DFT results

compound  space group  system  theory  result
sodium tetraselenophosphate (Na<sub>3</sub>PSe<sub>4</sub>)  Pmn2<sub>1</sub>, No. 31  -  PET-OMat-S (machine-learned potential)  cell volume per atom 31.0 Å3/atom
Co<sub>3</sub>RhAl<sub>4</sub>  Im-3m, No. 229  -  GGA-PBEsol  bulk elastic modulus 197 GPa
HfPtVS<sub>6</sub>  P-31c, No. 163  -  HSE06+D3(BJ)  magnetic moment per atom 0.11 μB/atom
NbW<sub>3</sub>Co<sub>8</sub>  P-4m2, No. 115  -  GGA-PBEsol  cell volume per atom 11.8 Å3/atom
Mg<sub>2</sub>Fe<sub>3</sub>Al  R-3m, No. 166  -  DFT-LDA  C13 60.25 GPa; C33 234.3 GPa; C44 69.13 GPa; largest atomic spin magnetic moment 1.560 Bohr magnetons; magnetocrystalline anisotropy per atom (positive favours an easy axis over an easy plane) -0.242 meV atom⁻¹; magneto-crystalline anisotropy energy (MAE) per volume (positive values favour an easy axis) -2.914 MJ/m³
Mg<sub>6</sub>SnSiNF  F-43m, No. 216  -  HSE  enthalpy of formation -0.69 eV per atom
AlGaS2Te  Pmm2  -  GGA-PBEsol  cell volume per atom 25.0 Å3/atom
YAuSnS<sub>3</sub>  Cmcm, No. 63  +0.75% (001) biaxial strain  r²SCAN  electron band mass 0.45 m0
AuAgNi<sub>6</sub>In<sub>4</sub>  P3m1, No. 156  -  MACE-MPA-0 (machine-learned potential)  enthalpy of formation 0.00 eV per atom
MnNi2As  P4/mmm  -  PET-OMat-S (machine-learned potential)  G<sub>Hill</sub> 49.88 GPa; aggregate Young's modulus Y (VRH) 130.1 GPa; C11 158.4 GPa; C12 61.58 GPa; C13 94.69 GPa; C33 197.4 GPa
Co<sub>3</sub>Cu  Pmmn, No. 59  -  GGA-PBEsol  cell volume per atom 10.6 Å3/atom
YCu2Sn2  P4/nmm  +2% biaxial strain in the (001) plane, other dimensions held  HSE12s  computed energy band gap 0.00 eV